r²SCAN+U+rVV10 run on Mn(HF₂)F₃ (No. 15) finished: μ_Mn = 2.39 Bohr magnetons
r²SCAN+rVV10 run on EuZnCl₄ (No. 88) finished: μ_Eu = 6.88 Bohr magnetons
r²SCAN+rVV10 run on CrNbSe₄S (No. 11) finished: μ_Cr = 2.77 Bohr magnetons, μ_Nb = 0.08 Bohr magnetons
r²SCAN+U run on monoclinic cerium orthotantalate finished: μ_Ce = 0.94 Bohr magnetons
r²SCAN run on Y₅Ge₃S (No. 193) finished: μ_Ge = -0.04 Bohr magnetons
r²SCAN run on Mn₂Pu₅S₁₂ (No. 12) finished: μ_Mn = 3.38 Bohr magnetons
r²SCAN run on LiGdCr₂O₈ (No. 119) finished: μ_Gd = 6.87 Bohr magnetons
r²SCAN run on Cr₂FeIr (No. 47) finished: μ_Fe = 3.01 Bohr magnetons, μ_Ir = 0.25 Bohr magnetons
r²SCAN run on Na6PuO6 (R-3) finished: μ_Pu = 2.10 Bohr magnetons, μ_O = -0.07 Bohr magnetons
r²SCAN+U+rVV10 run on Na₂MnInCl₆ (No. 146) finished: μ_Mn = 4.43 Bohr magnetons, μ_In = -0.29 Bohr magnetons
r²SCAN run on Ca₅In₂Sb (No. 140) finished: μ_In = 0.09 Bohr magnetons, μ_Sb = 0.03 Bohr magnetons
r²SCAN+rVV10 run on C28H32Br2CuN8O2 (P-1) finished: μ_Cu = 0.68 Bohr magnetons